Calculated properties

formula & system & functional & remark & shortest Br-O bond length between adsorbate and surface [Å] & shortest O-H···Br hydrogen bond length, from surface H to acceptor Br [Å] & largest Br-Br bond length change upon adsorption [Å] \\
\hline
Br$_{2}$ precursor or gas species adsorbed on hydroxylated anatase TiO$_{2}$(001), terminal OH site density 4.7/nm² & molecular adsorbate, areal density 0.78 nm⁻² & r2SCAN+rVV10 & the real surface's reconstruction is left out & 2.51 & 2.51 & 0.054 \\